Simulation summary

We ran scalar-relativistic r2SCAN on a pair of neutral Co and Nb atoms in vacuum (lowest electronic state identified) and found that its energy of the next electron configuration found above the lowest (0.5 Å apart) is 0.53 eV, its energy of the next electron configuration found above the lowest (0.6 Å apart) is 0.75 eV, its energy of the next electron configuration found above the lowest (0.7 Å apart) is 0.09 eV, its energy of the next electron configuration found above the lowest (0.8 Å apart) is 0.41 eV, its energy of the next electron configuration found above the lowest (0.9 Å apart) is 0.33 eV and its energy of the next electron configuration found above the lowest (1 Å apart) is 0.04 eV.